Calculated properties

With ωB97M-V//ωB97X-D3(BJ), we obtain for gaseous OsO2Cl (name: chlorodioxoosmium) a Os 5d share of the extra electron's orbital in the relaxed anion of 72 %, a O 2p share of the extra electron's orbital in the relaxed anion of 14 %, a Cl 3p share of the extra electron's orbital in the relaxed anion of 12 % and a root-mean-square radius of the extra electron's orbital in the relaxed anion of 1.5 Å.